Relaxed structures from a DFT study of Be on In's site at the P core of the Lomer edge dislocation in InP (F-43m)

They can include metastable forms and reference structures, such as a clean host or a free molecule. Learned potentials proposed many of the starting structures, and made any amorphous part.

The defect in the dipole's cell (BeIn279P280, charge +1), relaxed in r2SCAN:
560
Lattice="20.6708 -20.9767 -2.0937 20.6722 20.9767 2.0832 0 0 16.707" pbc="T T T"
In 13.085 -12.546 -0.087
In 20.695 -18.756 -0.004
P 22.858 -17.25 -0.004
P 18.72 -17.21 -0.003
In 21.251 -12.773 -0.007
In 25.393 -12.794 -0.007
In 17.192 -12.656 -0.011
P 23.339 -11.261 -0.007
P 27.55 -11.337 -0.007
P 15.181 -11.155 -0.025
P 19.267 -11.205 -0.006
P 11.022 -11.113 -0.003
In 8.924 -6.974 -0.002
In 13.119 -6.974 -0.004
In 17.188 -6.848 -0.003
In 21.204 -6.745 -0.005
In 25.362 -6.727 -0.006
In 29.585 -6.636 -0.007
In 33.803 -6.637 -0.008
P 11.022 -5.61 -0.001
P 6.944 -5.435 0
P 15.1 -5.435 -0.002
P 19.118 -5.236 -0.004
P 23.234 -5.223 -0.005
P 27.416 -5.163 -0.006
P 35.971 -5.164 -0.008
P 31.694 -5.048 -0.007
In 9.097 -1.525 0
In 12.947 -1.525 0
In 1.544 -0.772 0.001
In 5.635 -0.84 0
In 16.409 -0.839 -0.003
In 20.5 -0.772 -0.004
In 24.699 -0.729 -0.005
In 38.688 -0.729 -0.009
In 28.986 -0.629 -0.006
In 34.402 -0.629 -0.008
P 31.694 4.613 1.826
In 29.965 2.856 2.041
In 33.422 2.856 2.041
In 29.631 8.431 1.998
P 20.229 -20.205 2.084
In 23.119 -15.774 2.085
In 18.995 -15.742 2.083
P 25.281 -14.306 2.081
P 21.106 -14.245 2.084
P 17.115 -14.08 2.083
In 15.2 -9.754 2.064
In 19.289 -9.76 2.081
In 23.362 -9.757 2.082
In 27.548 -9.784 2.082
In 11.022 -9.726 2.078
P 8.921 -8.349 2.093
P 13.122 -8.349 2.092
P 17.242 -8.28 2.076
P 21.306 -8.222 2.083
P 25.448 -8.248 2.082
P 29.62 -8.194 2.082
In 11.022 -4.252 2.088
In 7.025 -4.049 2.104
In 15.018 -4.049 2.102
In 18.908 -3.779 2.088
In 23.023 -3.739 2.084
In 27.271 -3.649 2.084
In 36.116 -3.649 2.082
In 31.694 -3.494 2.082
P 5.257 -2.28 2.096
P 16.786 -2.28 2.092
P 20.877 -2.223 2.087
P 25.046 -2.203 2.084
P 38.341 -2.203 2.08
P 29.368 -2.102 2.084
P 34.019 -2.102 2.083
In 8.53 2.038 2.125
In 13.515 2.039 2.123
In 4.211 2.201 2.101
In 17.834 2.201 2.097
In 22.02 2.221 2.085
In 26.124 2.26 2.08
In 37.264 2.26 2.077
P 11.022 3.238 2.094
P 6.473 3.617 2.084
P 15.572 3.617 2.082
P 19.858 3.726 2.086
P 23.995 3.767 2.085
P 27.81 4.087 2.074
P 35.577 4.087 2.072
In 8.944 8.032 2.089
In 13.101 8.032 2.088
In 17.323 8.182 2.084
In 21.466 8.204 2.081
In 25.524 8.321 2.075
P 11.022 9.622 2.087
P 15.165 9.639 2.085
P 19.376 9.715 2.084
P 23.449 9.772 2.081
P 27.535 9.822 2.06
In 25.528 14.128 2.083
In 17.354 14.249 2.085
In 21.511 14.231 2.084
P 23.598 15.741 2.084
P 19.482 15.753 2.085
P 9.115 -2.642 2.19
P 12.928 -2.642 2.188
In 31.694 5.772 4.039
P 30.578 1.437 4.134
P 32.81 1.437 4.134
P 33.78 7.126 4.149
In 27.515 11.223 4.15
In 20.699 -18.759 4.173
P 22.859 -17.252 4.172
P 18.728 -17.207 4.172
In 21.259 -12.769 4.171
In 25.397 -12.794 4.17
In 17.206 -12.655 4.172
In 13.119 -12.48 4.16
P 23.346 -11.258 4.171
P 27.552 -11.335 4.171
P 19.277 -11.2 4.172
P 11.022 -11.106 4.176
P 15.22 -11.12 4.173
In 8.941 -6.957 4.184
In 13.103 -6.957 4.182
In 17.187 -6.862 4.167
In 21.205 -6.746 4.172
In 25.362 -6.727 4.171
In 29.585 -6.636 4.171
In 33.802 -6.636 4.17
P 11.022 -5.579 4.203
P 6.937 -5.449 4.19
P 15.106 -5.449 4.188
P 19.115 -5.244 4.173
P 23.234 -5.224 4.172
P 27.416 -5.164 4.172
P 35.971 -5.164 4.17
P 31.694 -5.047 4.171
In 9.657 -1.168 4.243
In 12.388 -1.168 4.242
In 1.558 -0.766 4.181
In 5.704 -0.842 4.19
In 16.34 -0.841 4.187
In 20.486 -0.766 4.176
In 24.695 -0.728 4.171
In 38.692 -0.728 4.167
In 28.99 -0.603 4.158
In 34.398 -0.603 4.156
P 7.92 0.632 4.185
P 14.124 0.632 4.183
P 3.748 0.745 4.179
P 18.296 0.746 4.174
P 22.486 0.771 4.172
P 26.702 0.836 4.17
P 36.686 0.837 4.167
In 11.022 4.84 4.191
In 6.657 5.119 4.177
In 15.388 5.119 4.175
In 19.597 5.203 4.175
In 23.721 5.234 4.171
In 27.708 5.512 4.163
In 35.68 5.513 4.161
P 8.919 6.461 4.177
P 13.126 6.461 4.176
P 17.434 6.67 4.172
P 21.61 6.731 4.172
P 25.601 6.896 4.17
P 29.607 7.126 4.151
In 11.023 11.188 4.176
In 15.168 11.193 4.174
In 19.354 11.219 4.172
In 23.427 11.217 4.168
P 17.268 12.728 4.173
P 25.474 12.697 4.162
P 13.096 12.783 4.175
P 21.41 12.755 4.171
In 19.693 17.238 4.174
In 23.808 17.197 4.176
P 21.839 18.753 4.175
P 29.372 -2.086 6.25
P 34.015 -2.086 6.248
In 29.927 2.782 6.248
In 33.461 2.782 6.248
P 31.694 4.504 6.211
In 29.597 8.496 6.244
P 20.232 -20.207 6.26
In 23.121 -15.776 6.26
In 19.001 -15.743 6.261
P 25.28 -14.303 6.259
P 21.109 -14.245 6.26
P 17.119 -14.082 6.262
In 19.295 -9.758 6.262
In 23.367 -9.755 6.261
In 27.55 -9.782 6.26
In 11.022 -9.717 6.267
In 15.216 -9.725 6.266
P 8.92 -8.345 6.273
P 13.123 -8.345 6.272
P 17.26 -8.266 6.264
P 21.312 -8.22 6.261
P 25.451 -8.246 6.261
P 29.621 -8.192 6.26
In 11.021 -4.141 6.273
In 7.05 -4.02 6.273
In 14.994 -4.02 6.271
In 18.904 -3.78 6.263
In 23.023 -3.737 6.261
In 27.275 -3.64 6.256
In 36.112 -3.641 6.254
In 31.694 -3.487 6.256
P 9.072 -2.591 6.268
P 12.971 -2.591 6.268
P 5.249 -2.282 6.269
P 16.794 -2.281 6.266
P 20.877 -2.227 6.261
P 25.048 -2.201 6.259
P 38.339 -2.201 6.256
In 8.505 2.034 6.277
In 13.54 2.034 6.276
In 4.208 2.193 6.269
In 17.837 2.193 6.265
In 22.017 2.218 6.261
In 26.112 2.258 6.259
In 37.276 2.258 6.255
P 11.022 3.224 6.265
P 6.459 3.623 6.265
P 15.585 3.623 6.263
P 19.857 3.724 6.261
P 23.988 3.769 6.26
P 27.81 4.081 6.256
P 35.578 4.081 6.255
In 8.944 8.032 6.266
In 13.101 8.032 6.265
In 17.319 8.183 6.261
In 21.457 8.207 6.26
In 25.509 8.322 6.258
P 11.022 9.622 6.264
P 15.163 9.641 6.263
P 19.37 9.719 6.261
P 23.438 9.777 6.259
P 27.496 9.857 6.259
In 25.529 14.115 6.254
In 17.354 14.249 6.263
In 21.511 14.23 6.261
P 23.601 15.733 6.26
P 19.482 15.753 6.262
In 20.699 -18.76 8.348
P 22.859 -17.252 8.348
P 18.728 -17.208 8.349
In 21.26 -12.77 8.35
In 25.397 -12.795 8.349
P 23.346 -11.259 8.349
P 27.553 -11.336 8.347
In 25.365 -6.721 8.348
In 29.586 -6.632 8.347
In 33.801 -6.632 8.346
P 23.235 -5.222 8.349
P 27.42 -5.155 8.348
P 35.967 -5.155 8.346
P 31.694 -5.04 8.347
In 9.652 -1.222 8.348
In 12.392 -1.221 8.348
In 16.327 -0.838 8.35
In 20.482 -0.768 8.348
In 24.694 -0.728 8.348
In 38.694 -0.728 8.345
In 28.981 -0.624 8.347
In 34.407 -0.624 8.346
P 14.105 0.62 8.35
P 18.292 0.742 8.349
P 22.483 0.769 8.348
P 26.702 0.835 8.348
P 36.686 0.836 8.345
P 30.578 1.405 8.347
P 32.81 1.405 8.346
In 19.595 5.201 8.349
In 23.715 5.234 8.349
In 27.698 5.506 8.347
In 35.69 5.506 8.346
In 31.694 5.807 8.347
P 21.607 6.732 8.349
P 25.597 6.895 8.348
P 29.594 7.128 8.348
P 33.794 7.128 8.346
In 23.42 11.218 8.349
P 21.839 18.75 8.349
In 17.207 -12.656 8.353
In 13.12 -12.481 8.367
P 19.278 -11.201 8.35
P 11.022 -11.11 8.353
P 15.221 -11.122 8.355
In 8.946 -6.937 8.355
In 13.097 -6.936 8.354
In 17.182 -6.854 8.359
In 21.205 -6.744 8.35
P 11.021 -5.555 8.351
P 6.936 -5.441 8.355
P 15.108 -5.441 8.352
P 19.116 -5.243 8.353
In 1.562 -0.768 8.353
In 5.717 -0.839 8.353
P 7.939 0.619 8.351
P 3.752 0.742 8.354
In 11.022 4.831 8.351
In 6.654 5.122 8.353
In 15.391 5.122 8.351
P 8.92 6.459 8.352
P 13.124 6.459 8.351
P 17.436 6.673 8.35
In 11.023 11.189 8.352
In 15.166 11.194 8.351
In 19.349 11.221 8.351
In 27.5 11.251 8.351
P 17.265 12.73 8.353
P 25.456 12.71 8.351
P 13.095 12.785 8.353
P 21.404 12.756 8.35
In 19.693 17.24 8.35
In 23.812 17.196 8.351
P 20.229 -20.204 10.439
In 23.119 -15.774 10.435
In 18.996 -15.744 10.439
P 25.282 -14.307 10.438
P 21.106 -14.246 10.438
P 17.116 -14.082 10.441
In 19.29 -9.761 10.441
In 23.363 -9.756 10.437
In 27.549 -9.783 10.435
In 11.022 -9.722 10.447
P 8.922 -8.346 10.435
P 13.121 -8.346 10.433
P 17.245 -8.282 10.445
P 21.307 -8.222 10.438
P 25.449 -8.247 10.435
P 29.621 -8.192 10.434
In 11.022 -4.139 10.428
In 7.051 -4.017 10.434
In 14.993 -4.017 10.432
In 18.906 -3.772 10.435
In 23.024 -3.735 10.437
In 27.276 -3.64 10.439
In 36.112 -3.64 10.437
In 31.694 -3.486 10.437
P 9.073 -2.587 10.431
P 12.971 -2.588 10.431
P 5.25 -2.279 10.438
P 16.794 -2.279 10.435
P 20.88 -2.222 10.437
P 25.048 -2.2 10.437
P 38.339 -2.2 10.434
P 29.372 -2.085 10.445
P 34.015 -2.085 10.443
In 8.506 2.033 10.426
In 13.538 2.033 10.425
In 4.208 2.193 10.438
In 17.836 2.193 10.434
In 22.016 2.217 10.436
In 26.112 2.258 10.438
In 37.276 2.258 10.434
In 29.927 2.782 10.445
In 33.461 2.782 10.445
P 11.022 3.224 10.437
P 6.46 3.622 10.44
P 15.584 3.622 10.438
P 19.856 3.724 10.438
P 23.987 3.768 10.437
P 27.81 4.081 10.439
P 35.578 4.081 10.437
In 8.944 8.031 10.438
In 13.101 8.031 10.438
In 17.318 8.182 10.44
In 21.456 8.206 10.439
In 25.509 8.321 10.439
P 11.022 9.622 10.44
P 15.163 9.641 10.439
P 19.369 9.717 10.439
P 23.437 9.775 10.438
P 27.495 9.855 10.441
In 25.534 14.122 10.445
In 21.511 14.232 10.439
In 17.351 14.255 10.44
P 23.599 15.733 10.441
P 19.481 15.754 10.439
In 15.198 -9.749 10.461
P 31.694 4.504 10.482
In 29.596 8.495 10.452
In 20.695 -18.756 12.526
P 22.858 -17.25 12.525
P 18.72 -17.21 12.526
In 21.251 -12.772 12.529
In 25.393 -12.794 12.525
In 17.193 -12.657 12.535
P 23.34 -11.261 12.526
P 27.55 -11.337 12.524
P 15.182 -11.157 12.547
P 19.268 -11.205 12.529
P 11.022 -11.112 12.528
In 8.943 -6.954 12.521
In 13.101 -6.954 12.519
In 17.191 -6.853 12.525
In 21.205 -6.744 12.525
In 25.362 -6.727 12.524
In 29.585 -6.636 12.523
In 33.802 -6.636 12.522
P 11.022 -5.573 12.499
P 6.938 -5.447 12.515
P 15.106 -5.447 12.513
P 19.119 -5.237 12.523
P 23.235 -5.223 12.524
P 27.417 -5.164 12.523
P 35.97 -5.164 12.521
P 31.694 -5.047 12.522
In 9.655 -1.171 12.461
In 12.389 -1.171 12.461
In 1.558 -0.764 12.529
In 5.705 -0.841 12.518
In 16.339 -0.84 12.515
In 20.486 -0.764 12.524
In 24.695 -0.727 12.526
In 38.692 -0.727 12.522
In 28.99 -0.603 12.537
In 34.398 -0.603 12.535
P 7.922 0.632 12.52
P 14.122 0.632 12.518
P 3.749 0.746 12.529
P 18.295 0.746 12.525
P 22.486 0.772 12.527
P 26.702 0.836 12.526
P 36.686 0.837 12.523
In 11.022 4.84 12.513
In 6.657 5.117 12.529
In 15.387 5.118 12.526
In 19.596 5.203 12.525
In 23.72 5.233 12.527
In 27.707 5.512 12.532
In 35.68 5.512 12.531
P 8.919 6.461 12.527
P 13.125 6.46 12.527
P 17.434 6.669 12.529
P 21.61 6.731 12.527
P 25.6 6.895 12.527
P 29.607 7.124 12.545
P 33.781 7.125 12.543
In 11.023 11.189 12.527
In 15.167 11.194 12.527
In 19.353 11.22 12.528
In 23.426 11.216 12.528
In 27.518 11.227 12.547
P 17.267 12.729 12.526
P 25.471 12.695 12.532
P 13.095 12.784 12.527
P 21.409 12.754 12.527
In 19.692 17.241 12.526
In 23.81 17.204 12.523
P 21.836 18.755 12.525
In 13.085 -12.545 12.612
P 30.578 1.438 12.56
P 32.81 1.438 12.56
In 31.694 5.772 12.655
P 9.116 -2.641 14.518
P 12.928 -2.642 14.517
P 20.225 -20.203 14.615
In 23.102 -15.772 14.614
In 18.951 -15.739 14.615
P 21.079 -14.251 14.614
P 25.271 -14.308 14.613
P 17.053 -14.09 14.616
In 19.292 -9.759 14.616
In 23.363 -9.756 14.613
In 27.549 -9.784 14.612
In 11.022 -9.724 14.616
In 15.216 -9.733 14.613
P 8.92 -8.346 14.61
P 13.124 -8.346 14.608
P 17.255 -8.266 14.616
P 21.308 -8.221 14.614
P 25.449 -8.248 14.612
P 29.62 -8.194 14.612
In 11.022 -4.253 14.618
In 7.026 -4.049 14.602
In 15.019 -4.049 14.6
In 18.908 -3.779 14.612
In 23.023 -3.738 14.613
In 27.271 -3.648 14.611
In 36.116 -3.649 14.609
In 31.694 -3.494 14.611
P 5.258 -2.279 14.612
P 16.786 -2.279 14.609
P 20.877 -2.223 14.612
P 25.046 -2.203 14.613
P 38.341 -2.203 14.61
P 29.368 -2.102 14.61
P 34.019 -2.102 14.609
In 8.53 2.038 14.581
In 13.514 2.038 14.579
In 4.211 2.201 14.607
In 17.833 2.201 14.603
In 22.02 2.221 14.614
In 26.124 2.259 14.617
In 37.264 2.26 14.613
P 11.022 3.239 14.61
P 6.473 3.616 14.622
P 15.571 3.616 14.62
P 19.857 3.727 14.614
P 23.995 3.767 14.614
P 27.81 4.087 14.621
P 35.577 4.087 14.62
In 8.944 8.032 14.615
In 13.101 8.032 14.614
In 17.323 8.182 14.616
In 21.465 8.204 14.618
In 25.523 8.32 14.621
P 11.022 9.623 14.616
P 15.165 9.639 14.616
P 19.376 9.716 14.616
P 23.448 9.772 14.617
P 27.534 9.819 14.633
In 25.525 14.124 14.612
In 17.354 14.25 14.615
In 21.511 14.232 14.614
P 23.597 15.739 14.611
P 19.481 15.754 14.614
In 29.965 2.856 14.653
In 33.422 2.856 14.653
In 29.631 8.431 14.697
P 31.694 4.613 14.868
P 7.948 0.656 16.707
P 14.096 0.657 16.705
P 3.725 0.771 16.708
P 18.319 0.771 16.704
P 22.49 0.774 16.703
P 26.706 0.83 16.702
P 36.681 0.831 16.699
P 30.579 1.386 16.7
P 32.809 1.387 16.7
In 11.022 4.84 16.706
In 6.653 5.123 16.706
In 15.392 5.123 16.704
In 19.613 5.205 16.703
In 23.765 5.237 16.703
In 27.815 5.551 16.701
In 35.573 5.551 16.699
Be 31.694 5.78 16.7
P 8.918 6.461 16.706
P 13.126 6.461 16.705
P 17.444 6.669 16.704
P 21.637 6.725 16.703
P 25.663 6.886 16.702
P 29.881 6.948 16.701
P 33.507 6.949 16.699
In 11.023 11.188 16.705
In 15.167 11.193 16.704
In 19.353 11.22 16.703
In 23.424 11.218 16.703
In 27.5 11.243 16.698
P 17.267 12.728 16.704
P 25.461 12.711 16.703
P 13.095 12.783 16.704
P 21.407 12.756 16.703
In 19.693 17.238 16.703
In 23.808 17.198 16.699
P 21.839 18.754 16.7
